First-principles data

## tungsten telluride (WTe2) in P-6m2
TASK results
me*: 0.47 m_0

## potassium rubidium lead chloride (KRb2Pb2Cl8) in P-1
r²SCAN results
theoretical density: 2.762 g/cm³
average nearest-neighbor distance ⟨dNN⟩: 2.860 Å
cell parameter a: 8.635 Å
unit-cell edge length b: 9.055 Å
unit-cell parameter c: 9.323 Å
mean distance d_avg of the 6 nearest atoms from the Rb site: 3.297 Å